Calculated properties

## low-cristobalite SiO2 (101) facet terminated by single silanols at 4.9/nm², C atom (in C4H12NO3Si; bonded to 2 H, N and C; one of 2 alike) of the adsorbed product of the step O-SiH2(NEt2)* + O3 → O-SiH(NEt2)(OOOH)* (earlier: SiH2(NEt2)2 binds at O-H and loses NEt2 as HNEt2), 0.61 nm⁻² coverage
r2SCAN+rVV10 results
remark: the product may have lower forms
smallest bonded C–H distance: 1.09 Å
d_max(C–H): 1.10 Å
d(C–N): 1.48 Å
C-C bond distance: 1.52 Å
Δz above the uppermost heavy atom of the adsorbate-free surface: 1.7 Å